Compound & Symmetry & Method & Shear modulus [GPa] & Young's modulus [GPa] \\
\hline
ScZn$_2$SbO$_6$ & R3, rhombohedral & DFT (r2SCAN) & 48 & 132 \\
ordered CdSe$_{0.8}$S$_{0.2}$ & P3m1, trigonal & r²SCAN+rVV10 & 14 & 39 \\